DFT results

compound, system, functional, remark, ΔE_rxn for the ligand-uptake step [eV]
amorphous form of HfOF2, "reaction HfH* + F* + SiH4(g) → HfH2* + SiH3F(g) at a top Hf atom (originally bonded to 6 F), A = 1.39 nm² per surface cell", rev-vdW-DF2//r2SCAN+rVV10, not checked against measurements; one site of one small amorphous model, 0.88
ScF3(100) slab at its fivefold-coordinated site, "reaction Sc(NMe2)2* + F* + HNMe2(g) → Sc(NMe2)3* + HF(g) at a top Sc atom (originally bonded to 5 F), A = 1.62 nm² per surface cell", HSE06-D3(BJ)//r2SCAN+rVV10, not checked against measurements; a state may be metastable; includes a rearrangement of the surface, 1.68
"F-covered monoclinic ZrO2(-111), 18.0 F atoms/nm²", "reaction Zr(tfac)2* + F* + Htfac(g) → Zr(tfac)3* + HF(g) (tfac = trifluoroacetylacetonate) at a top Zr atom (originally bonded to 6 F; already out on the surface, 6.4 Å from its lattice site), reconstructed surface, 1.33 nm² cell", RPBE//r2SCAN+rVV10, "not checked against measurements; crowded by its periodic images; includes a rearrangement of the surface; the surface has many rebuilt forms, and lower ones may exist; the surface is metastable, as it has a lower form", 1.20
Fe(110) with an adatom, "reaction Fe* + Hhfac(g) → Fe(hfac)* + 0.5 H2(g) at the added Fe atom (originally bonded to 4 Fe), 1.44 nm² cell", r2SCAN+rVV10, not checked against measurements, -3.06
(111) SrF2 surface, "reaction Sr* + en(g) → Sr(en)* (en = ethylenediamine) at a top Sr atom (originally bonded to 7 F), A = 1.29 nm² per surface cell", RPBE//r2SCAN+rVV10, not checked against measurements, -0.16
α-AlF3(01-12) at its sixfold site, "reaction Al* + F* + CH3COOH(g) → Al(CH3COO)* + HF(g) at a top Al atom (originally bonded to 6 F), 1.92 nm² cell", RPBE//r2SCAN+rVV10, not checked against measurements, -0.57
"fluorinated bixbyite In2O3(111), with 3.4 F per nm²", "reaction In(tfac)2* + F* + Htfac(g) → In(tfac)3* + HF(g) (tfac = trifluoroacetylacetonate) at a top In atom (originally bonded to 3 O and 3 F), 1.78 nm² cell", RPBE//r2SCAN+rVV10, not checked against measurements; a state may be metastable, 1.91
GaN(0001) with F:Ga(top) = 3:4, "reaction Ga* + F* + HI(g) → GaI* + HF(g) at a top Ga atom (originally bonded to 3 N and 3 F), A = 1.40 nm² per surface cell", HSE06-D3(BJ)//r2SCAN+rVV10, not checked against measurements; the polar slab has an unscreened field, -1.22
(10-14) MnCl2 surface, "reaction Mn* + CH3CN(g) → Mn(CH3CN)* at a top Mn atom (originally bonded to 5 Cl), A = 1.58 nm² per surface cell", HSE06-D3(BJ)//r2SCAN+rVV10, not checked against measurements, -0.83
amorphous SiO2 with a free OH coverage of 1.4 per nm², "reaction Si(OiPr)2* + iPrOH(g) → Si(OiPr)3* + H* (on O) at a top Si atom (originally bonded to 4 O), A = 1.45 nm² per surface cell", RPBE//r2SCAN+rVV10, "not checked against measurements; a state may be metastable; another Si also takes a fifth neighbour, which the equation doesn't show; one patch of a glass that a learned potential made; the site is in a strained three-membered ring; the surface is metastable, as it has a lower form", -0.06
FeF3(01-12) slab at its fivefold-coordinated site, "reaction Fe* + F* + CH4(g) → Fe(CH3)* + HF(g) at a top Fe atom (originally bonded to 5 F), A = 1.33 nm² per surface cell", HSE06-D3(BJ)//r2SCAN+rVV10, not checked against measurements; its electronic state is in doubt, 1.55
"surface-fluorinated α-Al2O3(0001), 10.2 F nm⁻²", "reaction Al* + F* + SiCl4(g) → AlCl* + SiFCl3(g) at a top Al atom (originally bonded to 3 F and 3 O), reconstructed surface, 1.37 nm² cell", r2SCAN+rVV10, "not checked against measurements; the surface has many rebuilt forms, and lower ones may exist", -0.52
SnF4(001), "reaction Sn* + NMe3(g) → Sn(NMe3)* at a top Sn atom (originally bonded to 6 F), 1.65 nm² cell", ωB97M-V//r2SCAN+rVV10, not checked against measurements, -1.90
GaF3(01-12) at its sixfold site, "reaction GaBr* + F* + HBr(g) → GaBr2* + HF(g) at a top Ga atom (originally bonded to 6 F), 2.01 nm² cell", HSE06-D3(BJ)//r2SCAN+rVV10, not checked against measurements; a state may be metastable, -0.09
(10-10) LaCl3 surface, "reaction La* + Cl* + CH3OH(g) → La(OCH3)* + HCl(g) at a top La atom (originally bonded to 8 Cl), A = 1.96 nm² per surface cell", rev-vdW-DF2//r2SCAN+rVV10, not checked against measurements, 0.44
(100) HfF4 surface, "reaction Hf(acnac)2* + F* + Hacnac(g) → Hf(acnac)3* + HF(g) (acnac = 4-iminopent-2-en-2-olate) at a top Hf atom (originally bonded to 6 F), A = 1.52 nm² per surface cell", r2SCAN+rVV10, not checked against measurements; a state may be metastable, 1.14